[r2SCAN+rVV10 shifted to the HSE06 gap] K2AcSbTe4 in P2/m: computed E_onset − Eg = 0.40 eV, threshold energy for direct absorption of 10 per micrometer = 2.33 eV, absorption coefficient at 589 nm from direct transitions = 1.6 per μm, limiting efficiency of a 0.5-micrometre-thick solar cell based on the direct absorption spectrum = 17.6 %
[r2SCAN shifted to the HSE06 gap] RhAsS in Pmn21: computed E_onset − Eg = 1.00 eV, threshold energy for direct absorption of 10 per micrometer = 2.15 eV, absorption coefficient at 589 nm from direct transitions = 7.9 per μm, limiting efficiency of a 0.5-micrometre-thick solar cell based on the direct absorption spectrum = 8.9 %